DFT results

tantalum at the Σ3 (110) twist boundary in body-centered cubic molybdenum, one segregated atom for every 0.84 nm² of boundary | DFT-r2SCAN (remark: this method missed its lab check) | solute binding energy at the most stable site relative to a substitutional site in bulk Mo, negative if bound 0.06 eV